Calculated properties

Crystal & Space group & Functional & Result \\
\hline
AgCu2SbSe4 & I-42m & r²SCAN & 4d orbital population per Ag atom (occupied states) 9.8; E_F-referenced center of mass of the occupied Ag 4d partial DOS -3.86 eV; 3d orbital population per Cu atom (occupied states) 9.7; E_F-referenced center of mass of the occupied Cu 3d partial DOS -2.18 eV; 5s orbital population per Sb atom (occupied states) 1.6; E_F-referenced center of mass of the occupied Sb 5s partial DOS -10.71 eV \\
ORb₂S₂Zn₂ & C2/m & r²SCAN & 3p orbital population per S atom (occupied states) 5.3; mean energy of the filled sulfur 3p states measured from the valence band edge -1.85 eV \\